First-principles data

1. ordered Ga₀.₂₅Al₀.₇₅N (R3m), (0001) plane strained biaxially by +2%, remaining dimensions unchanged: GGA-PBEsol elastic strain energy 12.91 meV/atom, mean in-plane stress σ∥ (positive = tensile) 9.374 GPa
2. Ca₂SnTe₃ (Immm), -1% [010] uniaxial strain: r²SCAN elastic strain energy 1.056 meV/atom, σ (uniaxial, tension positive) -1.055 GPa